3C-SiC [F-43m], silicon self-interstitial (Si<sub>i</sub>), charge-state-specific ground-state geometry | HSE06 hybrid DFT (remark: the spin is unsure; not checked against measurements) | thermodynamic transition level ε(+3/+2) relative to the valence band maximum at a hydrostatic volumetric strain of -1.5%: 1.830 eV | thermodynamic transition level ε(+3/+2) relative to the valence band maximum at a hydrostatic volumetric strain of +1.5%: 1.853 eV | defect level (+3/+2) above E<sub>v</sub> with -2% biaxial strain in the (001) plane, in the energetically preferred orientation: 1.678 eV | defect level (+3/+2) above E<sub>v</sub> with +2% biaxial strain in the (001) plane, in the energetically preferred orientation: 1.767 eV | defect level E(+3/+2) − E<sub>v</sub> in the most stable orientation, uniaxially stressed along [110] to -1% strain: 1.763 eV | defect level E(+3/+2) − E<sub>v</sub> in the most stable orientation, uniaxially stressed along [110] to +1% strain: 1.790 eV